Calculated properties

Formula, Case, Functional, Remark, Result
"Fe–Sb pair (neutral atoms, isolated)", "lowest electronic state found, unrestricted calculation", scalar-relativistic Hartree-Fock, unlike r2SCAN's, number of unpaired electrons (nα − nβ) at r = 1 Å 1; number of unpaired electrons (nα − nβ) at r = 1.2 Å 5; number of unpaired electrons (nα − nβ) at r = 1.3 Å 5; number of unpaired electrons (nα − nβ) at r = 1.4 Å 5; number of unpaired electrons (nα − nβ) at r = 1.5 Å 5; number of unpaired electrons (nα − nβ) at r = 1.6 Å 5
"P–Cd pair (neutral atoms, isolated)", "lowest electronic state found, unrestricted calculation", scalar-relativistic r²SCAN, -, number of unpaired electrons (nα − nβ) at r = 1.2 Å 1; number of unpaired electrons (nα − nβ) at r = 1.3 Å 1; number of unpaired electrons (nα − nβ) at r = 1.4 Å 1; number of unpaired electrons (nα − nβ) at r = 1.5 Å 1; number of unpaired electrons (nα − nβ) at r = 1.6 Å 1; number of unpaired electrons (nα − nβ) at r = 1.8 Å 1
"He–Li pair (neutral atoms, isolated)", "lowest electronic state found, unrestricted calculation", scalar-relativistic r²SCAN, -, number of unpaired electrons (nα − nβ) at r = 0.05 Å 1; number of unpaired electrons (nα − nβ) at r = 0.07 Å 1; number of unpaired electrons (nα − nβ) at r = 0.1 Å 1; number of unpaired electrons (nα − nβ) at r = 0.125 Å 1; number of unpaired electrons (nα − nβ) at r = 0.15 Å 1; number of unpaired electrons (nα − nβ) at r = 0.2 Å 1
"Be–Cr pair (neutral atoms, isolated)", "lowest electronic state found, unrestricted calculation", scalar-relativistic r²SCAN, "spin-contaminated, so the true ground state's may differ", number of unpaired electrons (nα − nβ) at r = 0.125 Å 0.00; number of unpaired electrons (nα − nβ) at r = 0.15 Å 0.00; number of unpaired electrons (nα − nβ) at r = 0.2 Å 0.00; number of unpaired electrons (nα − nβ) at r = 0.25 Å 0.00; number of unpaired electrons (nα − nβ) at r = 0.3 Å 0.00; number of unpaired electrons (nα − nβ) at r = 0.4 Å 0.00
"Br–W pair (neutral atoms, isolated)", "lowest electronic state found, unrestricted calculation", scalar-relativistic MP2, unlike r2SCAN's, number of unpaired electrons (nα − nβ) at r = 1.8 Å 3
"Mg–Se pair (neutral atoms, isolated)", "lowest electronic state found, unrestricted calculation", scalar-relativistic r²SCAN, -, number of unpaired electrons (nα − nβ) at r = 0.2 Å 2; number of unpaired electrons (nα − nβ) at r = 0.25 Å 2; number of unpaired electrons (nα − nβ) at r = 0.3 Å 2; number of unpaired electrons (nα − nβ) at r = 0.35 Å 0.00; number of unpaired electrons (nα − nβ) at r = 0.4 Å 0.00; number of unpaired electrons (nα − nβ) at r = 0.45 Å 0.00
"Ga–Pb pair (neutral atoms, isolated)", "lowest electronic state found, unrestricted calculation", scalar-relativistic r²SCAN, "spin-contaminated, so the true ground state's may differ", number of unpaired electrons (nα − nβ) at r = 0.4 Å 1
an isolated pair of neutral Cs and W atoms, "lowest electronic state found, spin-unrestricted", scalar-relativistic ωB97M-V, unlike r2SCAN's, number of unpaired electrons (nα − nβ) at r = 1.2 Å 1